Computed values

formula, space group, method, remark, E_f [eV per atom]
Y5Te, P4/mmm, rev-vdW-DF2, doubtful: it includes the strain energy of another functional's geometry, -0.37
ZrCs2Cl4Br2, C2/m, HSE, -, -2.07